Simulation summary

## amorphous In-Ga-Zn oxide (In:Ga:Zn = 2:1:3), Zn atom (bonded to 4 O and 1 H; to 5 O without the defect; 1.99 Å from the defect) at an O vacancy holding two H (charge 0; as two H on metals; the missing O was bonded to 3 In and 1 Zn; nearest metals In at 2.0 Å, Zn at 2.3 Å, In at 2.5 Å, In at 2.5 Å and Zn at 2.6 Å)
LAK on r2SCAN geometries results
remark: such values missed their lab check; a learned potential made the glass
quadrupole coupling C_Q of ⁶⁷Zn: -15.6 MHz

## uncoated ZrN(100) substrate, ordered monolayer of the phosphonic acid C6H7O3P (R-PO(OH)2 → RPO3H* + ½ H2, R = phenyl)
r2SCAN+rVV10 on rev-vdW-DF2 geometries results
remark: not checked against measurements; a small difference, which magnifies errors
reaction energy per added molecule (on going from 3.18 to 3.82 per nm², negative if favourable): -4.8 eV
reaction energy per added molecule (on going from 3.82 to 4.77 per nm², negative if favourable): -4.5 eV